Calculations on PbSnAs2 (R3m, no. 160) with HSEsol (remark: doubtful: the step to a band edge, which was taken from another method's bands, may not hold here) yield a computed bandgap of 0.7 eV. With PBE, we obtain for CaOsO3 (I4/mcm, no. 140) a cell length a of 5.612 Å, a lattice parameter c of 7.650 Å, a calculated density of 7.673 g/cm³, an average nearest-neighbor distance of 2.066 Å, a shortest Ca–neighbor distance in the first coordination shell of 2.376 Å and a largest Ca–ligand distance in the first coordination shell of 2.376 Å. Calculations on GaScN2 (P3m1, no. 156) with optB88-vdW yield a hole conductivity effective mass (directional harmonic mean) of 2.284 m₀. With LDA, we obtain for YScAlN3 (Imm2, no. 44) (remark: doubtful: it includes the strain energy of another functional's geometry) a formation energy from the elements of -1.8 eV atom⁻¹. Calculations on WSSe (P-3m1) (+2% biaxial strain in the (0001) plane, other dimensions held) with PBE+D3(BJ) (remark: doubtful: the gap is so narrow that the bands may be inverted) yield a hole conductivity effective mass (directional harmonic mean) of 0.810 m₀. With HSE06@PBE, we obtain for PbCd5S3Se3 (Cm, no. 8) (shear strain of +0.75% between the [100] and [010] directions) a computed direct band gap of 2.084 eV. Measurements on BiFeO3 (perovskite) find a saturation moment per atom of 0.01 μB (in a saturating field, 5 K, weak ferromagnetism of canted antiferromagnet, epitaxial film, SQUID magnetometry). Calculations on rhombohedral bismuth ferrite (R3c, no. 161) with mBJ yield a magnetization M of 0.0 μB/atom. Calculations on NiCuAl6 (P-6m2, no. 187) with LDA yield a near-Fermi-level density of states (DOS, window half-width ≈ 0.2 eV) of 0.496 states/eV per atom. Measurements on Fe2O3 (R-3c) find an ordered moment of 4.9 μB (α, for Fe). Calculations on iron(III) oxide (R-3c, no. 167) with revPBE yield a near-Fermi-level density of states (DOS, window half-width ≈ 0.2 eV) of 0.794 states/eV per atom, an electron spin polarization in an energy window around E_F of -98.89 % and a maximum atom-resolved spin moment of 0.870 Bohr magnetons. With HSE06, we obtain for a freestanding sheet of SnSb2Te4 (strained +1.6% along both in-plane axes) (remark: doubtful: the step to a band edge, which was taken from another method's bands, may not hold here) a computed bandgap of 0.8 eV. With PBE+D3(BJ), we obtain for MgSiSb2 (R3m, no. 160) a near-Fermi-level density of states (DOS, window half-width ≈ 0.2 eV) of 0.331 states/eV per atom and an average electron speed at the Fermi level of 3.727 10⁵ m/s. Calculations on KGaHg2 (F-43m, no. 216) with PBEsol yield a calculated density of 8.580 g/cm³, an average nearest-neighbor distance of 3.177 Å, a cell length a of 7.336 Å and a ⟨d_NN⟩ (Hg site, 8-fold coordination) of 3.177 Å.